Simulation summary

## a-SiO2 with F (reconstructed), one impact of a neutral 5 eV F atom, incident at 90° to the surface plane, undeflected path 0.56 Å from F and 0.92 Å from Si, respectively 1.4 and 2.3 Å beneath the highest host atom, depth positive below that atom, target temperature 0 K
r²SCAN molecular dynamics results
remark: one trajectory, not a mean; a learned potential made the glass
nearest-neighbor distance dNN of the projectile at 88.6 fs: 1.68 Å
nearest-neighbor distance dNN of the projectile at 112.6 fs: 1.52 Å
nearest-neighbor distance dNN of the projectile at 154.5 fs: 1.60 Å
nearest-neighbor distance dNN of the projectile at 196.5 fs: 1.67 Å

## Mo(110) covered by a half-monolayer O adlayer in threefold hollows, (2×1) periodicity, one impact of a neutral 50 eV Ar atom, polar angle 75° from the surface normal, flight line 1.74 Å from O 1.1 Å over the top and 1.92 Å from O 1.1 Å over the top, slab temperature 0 K, depth = distance below the highest host atom, negative if above
r²SCAN molecular dynamics results
remark: one trajectory, not a mean
nearest-neighbor distance dNN of the projectile at 0.8 fs: 3.36 Å
nearest-neighbor distance dNN of the projectile at 5 fs: 2.98 Å
nearest-neighbor distance dNN of the projectile at 9.2 fs: 2.71 Å
nearest-neighbor distance dNN of the projectile at 13.4 fs: 2.58 Å
nearest-neighbor distance dNN of the projectile at 17.6 fs: 2.62 Å
nearest-neighbor distance dNN of the projectile at 21.8 fs: 2.82 Å

## Si(111), with one H on each top Si atom, after 7.8 exchanges per nm² of H for Cl, one impact of a neutral 25 eV Ar atom, incident along the normal, on a line that passes 1.72 Å from Cl 2.1 Å above the top and 1.72 Å from Si at the top, slab at 0 K, depths below the host's highest atom, negative above it
r²SCAN molecular dynamics results
remark: one trajectory, not a mean
nearest-neighbor distance dNN of the projectile at 32.9 fs: 2.26 Å
nearest-neighbor distance dNN of the projectile at 40.5 fs: 2.41 Å
nearest-neighbor distance dNN of the projectile at 79.9 fs: 2.37 Å
nearest-neighbor distance dNN of the projectile at 196.3 fs: 2.50 Å
nearest-neighbor distance dNN of the projectile at 361.3 fs: 2.46 Å
nearest-neighbor distance dNN of the projectile at 529.3 fs: 2.14 Å

## rearranged form of amorphous Si3N4 with NH2 and NH, one impact of a neutral 35 eV Ar atom, incident along the normal, aimed at a point 0.1 Å from the highest Si atom, on a line that passes 0.60 Å from H 0.7 Å above the top and 0.66 Å from N at the top, slab at 0 K, depths below the host's highest atom, negative above it
r²SCAN molecular dynamics results
remark: one trajectory, not a mean; a learned potential made the glass
nearest-neighbor distance dNN of the projectile at 1 fs: 2.98 Å
nearest-neighbor distance dNN of the projectile at 6 fs: 2.35 Å
nearest-neighbor distance dNN of the projectile at 11 fs: 1.77 Å
nearest-neighbor distance dNN of the projectile at 16.1 fs: 1.56 Å
nearest-neighbor distance dNN of the projectile at 21.2 fs: 1.68 Å
nearest-neighbor distance dNN of the projectile at 22.6 fs: 1.69 Å